First-principles data

columbite-type zinc metavanadate by r2SCAN -> modulus of elasticity in shear 61 GPa, Young's modulus of elasticity 163 GPa
NiBeSi (Pnma) by r2SCAN -> modulus of elasticity in shear 97.3 GPa, Young's modulus of elasticity 247 GPa
CoNi3H8 (Pm-3m) by PBEsol -> modulus of elasticity in shear 40 GPa, Young's modulus of elasticity 113 GPa
Pb3Hf2S7 (Pnma) by r²SCAN+rVV10 -> modulus of elasticity in shear 20 GPa, Young's modulus of elasticity 55 GPa
tetragonal yttrium orthophosphate by r²SCAN+rVV10 -> modulus of elasticity in shear 66 GPa, Young's modulus of elasticity 174 GPa
InHf6N4 (R-3m) by PBEsol -> modulus of elasticity in shear 114 GPa, Young's modulus of elasticity 288 GPa
Zn3SiAs2Se2 (P-4m2) by r2SCAN -> modulus of elasticity in shear 38 GPa, Young's modulus of elasticity 96 GPa
MgZr2N3 (Immm) by r²SCAN+rVV10 -> modulus of elasticity in shear 165 GPa, Young's modulus of elasticity 399 GPa
Cu3ZnTe4 (I-42m) by r²SCAN+rVV10 -> modulus of elasticity in shear 9 GPa, Young's modulus of elasticity 27 GPa
Y3CO (C2/m) by r2SCAN -> modulus of elasticity in shear 61 GPa, Young's modulus of elasticity 151 GPa
Ni7O8 (Cmmm) by r²SCAN+U -> modulus of elasticity in shear 88 GPa, Young's modulus of elasticity 227 GPa
Cs2Ag2Cu2TaVTe8 (P1) by r²SCAN+rVV10 -> modulus of elasticity in shear 8 GPa, Young's modulus of elasticity 22 GPa
CsCdBr2Cl (P4/mmm) by r2SCAN -> modulus of elasticity in shear 15 GPa, Young's modulus of elasticity 39 GPa
Rh3Zn2Al (Cmmm) by r2SCAN -> modulus of elasticity in shear 99 GPa, Young's modulus of elasticity 256 GPa
BeB4 (beryllium tetraboride) (Im-3m) by r2SCAN -> modulus of elasticity in shear 161 GPa, Young's modulus of elasticity 381 GPa
Ca2V2O7 (calcium pyrovanadate) (P-1) by r2SCAN -> modulus of elasticity in shear 42 GPa, Young's modulus of elasticity 106 GPa
Sc3HfAs4 (Pm-3m) by r2SCAN -> modulus of elasticity in shear 70 GPa, Young's modulus of elasticity 172 GPa
RbAg2I3 (Pmn21) by r²SCAN+rVV10 -> modulus of elasticity in shear 4 GPa, Young's modulus of elasticity 10 GPa
perovskite YGaO3 by r2SCAN -> modulus of elasticity in shear 94 GPa, Young's modulus of elasticity 245 GPa
Na2YS2 (P-3m1) by r2SCAN -> modulus of elasticity in shear 14 GPa, Young's modulus of elasticity 36 GPa
GaGe4As (P3m1) by r²SCAN+rVV10 -> modulus of elasticity in shear 52 GPa, Young's modulus of elasticity 127 GPa
Be2ClF7 (Cc) by r²SCAN+rVV10 -> modulus of elasticity in shear 8 GPa, Young's modulus of elasticity 20 GPa
KCa3N12 (P6/mmm) by PBEsol -> modulus of elasticity in shear 34 GPa, Young's modulus of elasticity 87 GPa
RbTcN2 (Fd-3m) by r2SCAN -> modulus of elasticity in shear 20 GPa, Young's modulus of elasticity 57 GPa